Computed values

Formula & Space group & Case & Method & Result \\
\hline
1T-VSe2 & - & +4.5% shear strain between [1-100] and [11-20] & r²SCAN+D3(BJ)+SOC & density of states within about 0.2 eV of the Fermi level 0.409 states/eV per atom; largest spin moment on one atom 1.352 μB; largest orbital moment on one atom, in size 0.025 μB \\
La2CuSi & Pmm2 & on the lattice of La2CuAl & rev-vdW-DF2 & density of states within about 0.2 eV of the Fermi level 0.756 states/eV per atom; mean Fermi velocity 2.449 10⁵ m/s \\